With DFT (r2SCAN), we obtain for a Zn atom (bonded to 4 O; 3.12 Å from the defect) at interstitial H (charge +1; as a hydroxyl; nearest metals Zn at 2.4 Å, Zn at 2.6 Å, Zn at 2.6 Å, Zn at 3.0 Å and Ga at 3.0 Å) in amorphous Ga-Zn oxide (Ga:Zn = 1:5) (remark: such values missed their lab check; a learned potential made the glass) a C_Q(⁶⁷Zn) of 21.7 MHz and an EFG asymmetry parameter η of 0.47.

With HSE06 on r2SCAN geometries, we obtain for a Zn atom (neighbours O at 1.96, 1.99, 2.01 and 2.38 Å; H at 1.66 Å; nearest metal Ga at 2.94 Å; 1.66 Å from the defect) at an O vacancy holding one H (charge -1; as H on metal; the missing O was bonded to 2 In and 2 Zn; nearest metals Zn at 2.0 Å, In at 2.3 Å, In at 2.4 Å, Ga at 2.5 Å and Zn at 2.6 Å) in a-InGaZnO (In:Ga:Zn = 3:1:1) (remark: such values missed their lab check; a learned potential made the glass; it may ionize in a larger cell; metals trap two of the electrons, and in HSE06 such forms are almost never as stable as charge +1) a C_Q(⁶⁷Zn) of 20.6 MHz and an EFG asymmetry parameter η of 0.22.

With LAK on r2SCAN geometries, we obtain for a Zn atom (bonded to 4 O; 3.68 Å from the defect) (the higher in coupling of 2 such) at an O vacancy holding one H (charge -1; as H on metal; the missing O was bonded to 1 Ga and 3 Zn; nearest metals Zn at 1.4 Å, Zn at 1.4 Å, Zn at 1.6 Å, Zn at 3.4 Å and Zn at 3.4 Å) in a-InGaZnO (In:Ga:Zn = 1:3:6) (remark: such values missed their lab check; a learned potential made the glass; metals trap two of the electrons, and in HSE06 such forms are almost never as stable as charge +1) a C_Q(⁶⁷Zn) of 33.7 MHz.

Calculations on a Zn atom (bonded to 4 O at 1.97 to 2.07 Å) in a-InGaZnO4 obtained at a quenching rate of 3 K ps⁻¹ (defect-free quenched configuration #1) with DFT (r2SCAN) (remark: such values missed their lab check; a learned potential made the glass) yield a C_Q(⁶⁷Zn) of -15.6 MHz and an EFG asymmetry parameter η of 0.60.